DFT results

Crystal	Space group	Theory	Result
Al3CuSc3Si2	P-62m, No. 189	r²SCAN	average Bader volume of Sc 11.4 Å^3; average Bader volume of Cu 24.4 Å^3; average Bader volume of Al 11.4 Å^3; average Bader volume of Si 28.8 Å^3
AlNi5Y12	Immm, No. 71	r²SCAN	average Bader volume of Y 21.7 Å^3; average Bader volume of Ni 27.8 Å^3; average Bader volume of Al 44.1 Å^3
In5Mg3Ca2	Ibam, No. 72	r²SCAN	average Bader volume of Ca 17.4 Å^3; average Bader volume of Mg 9.3 Å^3; average Bader volume of In 40.6 Å^3
Ag2BaSi2	P4/nmm, No. 129	r²SCAN	average Bader volume of Ba 25.1 Å^3; average Bader volume of Ag 21.5 Å^3; average Bader volume of Si 20.9 Å^3
ordered CsI0.2Br0.8	Immm, No. 71	r²SCAN+rVV10	average Bader volume of Cs 41.4 Å^3; average Bader volume of I 61.1 Å^3; average Bader volume of Br 49.4 Å^3
Zn2Cu4Y3	C2/m, No. 12	r²SCAN	average Bader volume of Y 16.0 Å^3; average Bader volume of Cu 20.2 Å^3; average Bader volume of Zn 20.1 Å^3
Ba2Au6SiBi	R-3m, No. 166	r²SCAN	average Bader volume of Ba 28.5 Å^3; average Bader volume of Au 25.9 Å^3; average Bader volume of Si 10.8 Å^3; average Bader volume of Bi 31.9 Å^3
SrZn2GaAl	I4mm	r²SCAN	average Bader volume of Sr 19.2 Å^3; average Bader volume of Zn 20.9 Å^3; average Bader volume of Ga 24.6 Å^3; average Bader volume of Al 17.1 Å^3
La2NTe	P4/nmm, No. 129	r²SCAN+rVV10	average Bader volume of La 22.9 Å^3; average Bader volume of N 15.0 Å^3; average Bader volume of Te 44.6 Å^3
Zn2Pd	Cmm2, No. 35	r²SCAN	average Bader volume of Pd 17.3 Å^3; average Bader volume of Zn 12.3 Å^3
Au3Rb9O2	P-3m1, No. 164	r²SCAN	average Bader volume of Rb 32.9 Å^3; average Bader volume of Au 60.4 Å^3; average Bader volume of O 19.7 Å^3
BiMn2O6P	Pnma, No. 62	r²SCAN+U	average Bader volume of Bi 20.5 Å^3; average Bader volume of Mn 11.2 Å^3; average Bader volume of P 2.8 Å^3; average Bader volume of O 14.4 Å^3
PtSc2As	Amm2, No. 38	r²SCAN	average Bader volume of Sc 10.9 Å^3; average Bader volume of Pt 28.3 Å^3; average Bader volume of As 25.7 Å^3
K3RaI4	P63/mmc	r²SCAN+rVV10	average Bader volume of K 22.6 Å^3; average Bader volume of Ra 44.5 Å^3; average Bader volume of I 59.6 Å^3
Ta6RaO16	Amm2, No. 38	r²SCAN	average Bader volume of Ra 24.5 Å^3; average Bader volume of Ta 9.1 Å^3; average Bader volume of O 14.0 Å^3
MoTa3	P2_1/m, No. 11	r²SCAN	average Bader volume of Ta 17.0 Å^3; average Bader volume of Mo 18.3 Å^3